r2SCAN+rVV10 gives a (011)-oriented surface of TlPbI<sub>3</sub> in Cmcm, no. 63 (terminated by I over I and I) an azimuthally averaged tensile surface stress of 0.3 N/m.
r²SCAN predicts that a (111)-oriented surface of Lu<sub>3</sub>SnC in Pm-3m, no. 221 (terminated by half a layer of C over Lu<sub>3</sub>Sn) has an azimuthally averaged tensile surface stress of 0.9 N/m.
r²SCAN predicts that the (01-12) surface of KCu4As2 in R-3m (ending in half a plane of K over Cu) has an azimuthally averaged tensile surface stress of 0.4 N/m.
r²SCAN gives a (101)-oriented surface of LaRh<sub>2</sub>Ge<sub>2</sub> in I4/mmm, no. 139 (terminated by half a layer of La over Rh) an azimuthally averaged tensile surface stress of 0.4 N/m.
r2SCAN+rVV10 predicts that a (001)-oriented surface of Tl<sub>2</sub>Te<sub>3</sub> in C2/c, no. 15 (terminated by half a layer of Te over Te and Tl) has an azimuthally averaged tensile surface stress of 0.3 N/m.
r²SCAN gives a (100)-oriented surface of Zn<sub>5</sub>SeS<sub>4</sub> in I-4m2, no. 119 (terminated by Zn<sub>5</sub>SeS<sub>4</sub> over Zn<sub>5</sub>SeS<sub>4</sub>) an azimuthally averaged tensile surface stress of 0.2 N/m.
r²SCAN gives a (10-12)-oriented surface of HoCuSi in P6<sub>3</sub>/mmc, no. 194 (terminated by CuSi over 2 Ho) an azimuthally averaged tensile surface stress of 1.5 N/m.
r²SCAN predicts that the (110) surface of MgAgAu4 in C2/m (ending in half a plane of Ag over Au) has an azimuthally averaged tensile surface stress of 1.1 N/m.
r²SCAN gives a (311)-oriented surface of cubic GeSe (terminated by half a layer of Ge over Se) an azimuthally averaged tensile surface stress of -0.5 N/m.
r²SCAN predicts that the (110) surface of LaMgZn2 in Fm-3m (ending in LaMgZn2 over LaMgZn2) has an azimuthally averaged tensile surface stress of 1.1 N/m.
r2SCAN+rVV10 predicts that a (001)-oriented surface of K<sub>3</sub>NbS<sub>4</sub> in Pnma, no. 62 (terminated by S over 2 K) has an azimuthally averaged tensile surface stress of 0.5 N/m.
r²SCAN gives a (10-10)-oriented surface of La<sub>3</sub>MgAlS<sub>7</sub> in P6<sub>3</sub>, no. 173 (terminated by half a layer of Mg over S) an azimuthally averaged tensile surface stress of 0.0 N/m.